When the reaction Si-H + H2O → Si-OH + H2 of one molecule with one Si-H bond in a-SiC:H with 42 at.% H (modeled as Si<sub>40</sub>C<sub>44</sub>H<sub>60</sub>) (one 1.48 Å bond taken as typical, bond lengths at the attacked Si: 1.48 Å to H and 1.85, 1.87, 1.89 Å to C, outgoing H attached to 1 Si) is calculated with r2SCAN on r2SCAN+rVV10 geometries (remark: not checked against measurements; the glass is a bond-switching model), the ΔE(free molecule + empty glass → pre-reaction complex) is -0.14 eV.
When the reaction Si-H + CH3OH → Si-OCH3 + H2 of one molecule with one Si-H bond in amorphous Si<sub>36</sub>N<sub>22</sub>C<sub>28</sub>H<sub>54</sub> (SiCN:H, [H] = 39 at.%) (at one 1.49 Å bond picked for a low product, with the attacked Si bonded to 1 H, 1 N and 2 C, and the leaving H to 1 Si) is calculated with PBE0-D3(BJ) on r2SCAN+rVV10 geometries (remark: not checked against measurements; the glass is a bond-switching model), the ΔE(free molecule + empty glass → pre-reaction complex) is -0.55 eV.
We ran r2SCAN on r2SCAN+rVV10 geometries on the reaction Si-CH3 + HF → Si-F + CH4 of one molecule with one Si-CH3 bond in organosilicate glass (SiCOH) with one methyl group to each Si (modelled as Si22C22O33H66) (at one 1.85 Å bond picked for a low transition state, with the attacked Si bonded to 2 O and 2 C, and the leaving C to 3 H and 1 Si at angles of 111°, 111° and 113° to the bond) (remark: not checked against measurements; the glass is a bond-switching model) and found that its ΔE(free molecule + empty glass → pre-reaction complex) is -0.39 eV.
We ran r2SCAN+rVV10 on the reaction Si-O + H2O → Si-OH + H-O of one molecule with one Si-O bond in amorphous Y2Si2O7 (at one 1.64 Å bond picked as typical, with the attacked Si bonded to 4 O, and the leaving O to 1 Si and 2 Y at angles of 97° and 124° to the bond) (remark: not checked against measurements; a learned potential made the glass; other bonds change too; the search is unsure in glasses with a metal) and found that its ΔE(free molecule + empty glass → pre-reaction complex) is 0.02 eV.
We ran r2SCAN+rVV10 on the reaction Si-O + HF → Si-F + H-O of one molecule with one Si-O bond in organosilicate glass (SiCOH) with CH3/Si = 2/3 (Si<sub>27</sub>C<sub>18</sub>O<sub>45</sub>H<sub>54</sub> model) (for one representative 1.63 Å Si–O bond, attacked Si coordinated by 3 O and 1 C, leaving O by 2 Si, Si–O–Si angle 145°) (remark: not checked against measurements; the glass is a bond-switching model) and found that its ΔE(free molecule + empty glass → pre-reaction complex) is -0.41 eV.
We ran r2SCAN+rVV10 on the reaction Si-Si + H2O → Si-OH + H-Si of one molecule with one Si-Si bond in amorphous Si<sub>44</sub>O<sub>66</sub> cell representing SiOₓ at x = 1.5 (at one 2.42 Å bond picked for a low transition state and for a low product, with the attacked Si bonded to 2 O and 2 Si, and the leaving Si to 2 O and 2 Si at angles of 102°, 111° and 117° to the bond) (remark: not checked against measurements; the glass is a bond-switching model) and found that its ΔE(free molecule + empty glass → pre-reaction complex) is -0.38 eV.
We ran rev-vdW-DF2 on r2SCAN+rVV10 geometries on the reaction Si-N + HCl → Si-Cl + H-N of one molecule with one Si-N bond in SiOCN glass (H atomic fraction 11%, model stoichiometry Si<sub>40</sub>O<sub>40</sub>N<sub>18</sub>C<sub>10</sub>H<sub>14</sub>) (for one 1.75 Å bond chosen to give a low-energy product, with 2 O plus 2 N around the Si under attack and 3 Si around the leaving N, at 125° and 126° to the bond) (remark: not checked against measurements; the glass is a bond-switching model) and found that its ΔE(free molecule + empty glass → pre-reaction complex) is -0.50 eV.
When the reaction B-O + HF → B-F + H-O of one molecule with one B-O bond in borosilicate glass with four B to 15 Si (modelled as Si30B8O72) (at one 1.36 Å bond picked as typical, with the attacked B bonded to 3 O, and the leaving O to 1 B and 1 Si at an angle of 125° to the bond) is calculated with rev-vdW-DF2 on r2SCAN+rVV10 geometries (remark: not checked against measurements; the glass is a bond-switching model), the ΔE(free molecule + empty glass → pre-reaction complex) is -0.39 eV.
We ran PBE0-D3(BJ) on r2SCAN+rVV10 geometries on the reaction Si-O + HF → Si-F + H-O of one molecule with one Si-O bond in organosilicate glass (SiCOH) with one methyl group to three Si (modelled as Si30C10O55H30) (at one 1.63 Å bond picked for a low transition state, with the attacked Si bonded to 4 O, and the leaving O to 2 Si at an angle of 127° to the bond) (remark: not checked against measurements; the glass is a bond-switching model) and found that its ΔE(free molecule + empty glass → pre-reaction complex) is -0.50 eV.
We ran r2SCAN+rVV10 on the reaction Si-O + H2 → Si-H + H-O of one molecule with one Si-O bond in F-doped silicon oxide (SiOF) with 7 at.% F (amorphous Si<sub>36</sub>F<sub>8</sub>O<sub>68</sub> model) (one reaction site chosen for its low-lying saddle point, scissile bond 1.62 Å, target Si with a first shell of 1 F and 3 O, leaving O shared by 2 Si at an angle of 122°) (remark: not checked against measurements; the glass is a bond-switching model) and found that its ΔE(free molecule + empty glass → pre-reaction complex) is -0.06 eV.
When the reaction Ti-O + H2 → Ti-H + H-O of one molecule with one Ti-O bond in vitreous TiO<sub>2</sub> (a single typical 1.92 Å bond between the attacked Ti (bound to 6 O) and the leaving O (bound to 3 Ti, angles to the bond 102° and 160°)) is calculated with PBE0-D3(BJ) on r2SCAN+rVV10 geometries (remark: not checked against measurements; a learned potential made the glass; the search is unsure in glasses with a metal), the ΔE(free molecule + empty glass → pre-reaction complex) is 0.37 eV.
When the reaction In-O + H2O → In-OH + H-O of one molecule with one In-O bond in vitreous InGaZnO<sub>4</sub> (at one 2.27 Å bond picked as typical, with the attacked In bonded to 6 O, and the leaving O to 2 Ga, 1 Zn and 1 In at angles of 95°, 96° and 96° to the bond) is calculated with PBE0-D3(BJ) on r2SCAN+rVV10 geometries (remark: not checked against measurements; a learned potential made the glass; other bonds change too; the search is unsure in glasses with a metal), the ΔE(free molecule + empty glass → pre-reaction complex) is 0.35 eV.
We ran PBE0-D3(BJ) on r2SCAN+rVV10 geometries on the reaction Al-O + H2O → Al-OH + H-O of one molecule with one Al-O bond in amorphous Al2O3 (at one 1.79 Å bond picked as typical, with the attacked Al bonded to 4 O, and the leaving O to 3 Al at angles of 125° and 134° to the bond) (remark: not checked against measurements; a learned potential made the glass; other bonds change too; the search is unsure in glasses with a metal) and found that its ΔE(free molecule + empty glass → pre-reaction complex) is 0.10 eV.
We ran r2SCAN+rVV10 on the reaction B-N + HF → B-F + H-N of one molecule with one B-N bond in amorphous SiBCN with 8% H (modelled as Si28B24N54C8H10) (at one 1.43 Å bond picked as typical, with the attacked B bonded to 3 N, and the leaving N to 3 B at angles of 111° and 123° to the bond) (remark: not checked against measurements; the glass is a bond-switching model; this glass's gap and easiest reactions may be those of defects) and found that its ΔE(free molecule + empty glass → pre-reaction complex) is -0.88 eV.
When the reaction Si-N + HF → Si-F + H-N of one molecule with one Si-N bond in amorphous Si<sub>44</sub>N<sub>62</sub>H<sub>26</sub> (a model of SiN:H at 20 at.% H concentration) (at one 1.86 Å bond selected for low product energy, attacked Si coordinated by 4 N, leaving N by 3 Si, Si–N–Si angles of 120° and 128° to the breaking bond) is calculated with PBE0-D3(BJ) on r2SCAN+rVV10 geometries (remark: not checked against measurements; the glass is a bond-switching model), the ΔE(free molecule + empty glass → pre-reaction complex) is 0.15 eV.
When the reaction Si-O + HF → Si-F + H-O of one molecule with one Si-O bond in B- and P-doped silica glass with B:P:Si = 3:2:14 (simulated as Si<sub>28</sub>B<sub>6</sub>P<sub>4</sub>O<sub>75</sub>) (single typical site: bond length 1.61 Å, Si under attack with 4 O neighbors, departing O with 2 Si neighbors and a bond angle of 137°) is calculated with PBE0-D3(BJ) on r2SCAN+rVV10 geometries (remark: not checked against measurements; the glass is a bond-switching model), the ΔE(free molecule + empty glass → pre-reaction complex) is -0.17 eV.
When the reaction Si-N + NH3 → Si-NH2 + H-N of one molecule with one Si-N bond in vitreous Si<sub>4</sub>O<sub>5</sub>N<sub>2</sub> (one representative bond, length 1.76 Å, reacting Si center with 3 O and 1 N neighbors, departing N with 3 Si at 111° and 119° relative to the bond) is calculated with r2SCAN+rVV10 (remark: not checked against measurements; a learned potential made the glass), the ΔE(free molecule + empty glass → pre-reaction complex) is -0.09 eV.